Simulation summary

Formula  Symmetry  System  Method  Remark  Result
baddeleyite-type hafnium oxide  -  C interstitial (C_i), net spin moment: 1 μB for charge -3, 0 μB for charge -4, metastable defect configuration for charge -4  HSE06  one charge is never the lowest (negative U); the same atoms are lower as another defect; such barriers missed their lab check, and real ones can be far lower  classical barrier for electron capture at charge state -3 (configuration-coordinate diagram) 0.00 eV; Marcus barrier for electron capture in charge state -3 0.00 eV
beta-silicon nitride  -  Pt interstitial (Pt_i), μ_tot(q = +2) = 0 μB, μ_tot(q = +1) = 1 μB  r²SCAN  the spin is unsure; a lower electronic state was found; such barriers missed their lab check, and real ones can be far lower  classical barrier to hole trapping by the defect in charge state +1, from configuration-coordinate curves 0.09 eV; Marcus-theory energy barrier to hole capture, initial charge +1 0.09 eV
wurtzite gallium nitride  -  substitutional F on the N site adjacent to a Ga monovacancy (F_N–V_Ga), μ_tot(q = 0) = 1 μB, μ_tot(q = -1) = 0 μB  HISS  such barriers missed their lab check, and real ones can be far lower  classical barrier for electron capture at charge state 0 (configuration-coordinate diagram) 0.59 eV; Marcus barrier for electron capture in charge state 0 0.64 eV; Marcus-theory energy barrier to hole capture, initial charge -1 0.52 eV
4H-silicon carbide  #186  substitutional B on the Si site (B_Si), at the h site of Si, total magnetic moment 1 μ_B for q = 0 and 0 μ_B for q = -1  HISS  the carrier changes its orbital on the way; from an extrapolated curve; such barriers missed their lab check, and real ones can be far lower  classical barrier to hole trapping by the defect in charge state -1, from configuration-coordinate curves 0.05 eV
diamond cubic Si  Fd-3m  Sn on Si's site next to interstitial H, net spin 0 μB at charge +1 and 1 μB at charge 0, in a metastable form at charge 0  HSE06  one charge is never the lowest (negative U); from an extrapolated curve; such barriers missed their lab check, and real ones can be far lower  classical barrier for electron capture at charge state +1 (configuration-coordinate diagram) 0.01 eV
IGZO (InGaZnO4)  #10  substitutional Hf on the In site adjacent to an O monovacancy (Hf_In–V_O), ordered cation arrangement, In site coordinated by 6 O (mean bond 2.19 Å), O site coordinated by 1 Ga + 3 In (mean bond 2.15 Å), magnetization 0 μB in the +3 charge state and 1 μB in the +2 charge state  HSE06  one charge is never the lowest (negative U); the pair isn't bound at some charges; such barriers missed their lab check, and real ones can be far lower  classical barrier to hole trapping by the defect in charge state +2, from configuration-coordinate curves 0.65 eV
β-Ga2O3  C2/m  vacancy of Ga, on the Ga site with 4 O neighbours at a mean 1.84 Å, net spin 1 μB at charge -2 and 0 μB at charge -3, in a metastable form at charge -2  HISS  one charge is never the lowest (negative U); the carrier changes its orbital on the way; such barriers missed their lab check, and real ones can be far lower  classical barrier for electron capture at charge state -2 (configuration-coordinate diagram) 0.29 eV; Marcus barrier for electron capture in charge state -2 0.37 eV